| formula | space group | system | method | remark | result |
|---|---|---|---|---|---|
| CsAgIn2Te4 | C2/c, No. 15 | - | r²SCAN+rVV10 | - | lattice thermal conductivity in its best direction at 300 K by the Boltzmann equation in r2SCAN 0.43 W/(m K) |
| Zr3CdO | Cmcm, No. 63 | spin-orbit: if heavy | isotropic Eliashberg theory in r²SCAN | - | superconducting temperature by isotropic Eliashberg theory 0.4 K |
| lanthanum oxytelluride (La2O2Te) | I4/mmm, No. 139 | - | r²SCAN+rVV10 with the gap of HSE06, with independent particles | - | film's extinction coefficient k at 193 nm 1.26; film's refractive index n at 193 nm 2.39 |
| Na2NiSnO4 | C2/m | - | r²SCAN+U | the magnetic order is undecided | net moment 0.17 μB/atom |
| Pb6SiO8 | P31c | (11-20) surface | r²SCAN | - | surface energy 0.28 J/m2 |
| Pb3BiAuSeS4 | Cm, No. 8 | - | HSE06 | - | theoretical band gap 1.23 eV |
| TlBiNiMnO6 | Pc, No. 7 | - | r²SCAN+U | - | theoretical band gap 1.10 eV |
| CsInTe2 | I-42d, No. 122 | temperature: 300, bands: hse06, carriers: electrons, doping: 19 | perturbation theory (r²SCAN) | - | electronic permittivity, as AMSET was given it 5.9 |
| Li2PdH3 | C2/m | - | r²SCAN | - | energy of formation -0.40 eV/atom |
| Ge2S3 | P63/mmc | - | vdW-DF-cx | - | theoretical band gap 0.00 eV |
| MgZrH4 | R-3m | spin-orbit: if heavy | r²SCAN | - | phonon-limited resistivity at 300 K along the best direction 12.55 μΩ cm; ratio of the highest to the lowest resistivity by direction 629.30; phonon-limited resistivity at 77 K by Ziman's formula in r2SCAN, with any correction for spin-orbit coupling 2.10 μΩ cm; rise of the phonon-limited resistivity with temperature at 300 K in r2SCAN, with any correction for spin-orbit coupling 0.434 % per K; Drude lifetime of the electrons at 300 K in r2SCAN, with any correction for spin-orbit coupling 21.0 fs; plasma energy in r2SCAN, with any correction for spin-orbit coupling 3.52 eV |
| NaTiO2 | P63/mmc, No. 194 | - | r²SCAN | - | density 4.00 g/cm³; energy above competing phases 13 meV/atom; cohesive energy 5.55 eV/atom; states at Fermi level 0.28 per eV per atom |
| YNbB4 | Pmmm, No. 47 | - | r²SCAN | - | phonon-limited resistivity at 300 K along the best direction in r2SCAN, with any correction for spin-orbit coupling 13.96 μΩ cm |
| La3Ti2Ge4N11 | P42bc, No. 106 | - | r²SCAN | - | theoretical band gap 3.06 eV |
| Li8Cu3AlSi4 | P-43m, No. 215 | - | r²SCAN | - | net moment 0.00 μB/atom |
| Hf3Co2Cu2Sb4 | P-4m2, No. 115 | temperature: 300, bands: hse06, carriers: electrons, doping: 19 | AMSET without the carriers' screening of phonons (r²SCAN's bands fitted to HSE06's, with spin-orbit coupling) | - | Seebeck coefficient with 10¹⁹ electrons per cm³ at 300 K by AMSET -264 μV/K |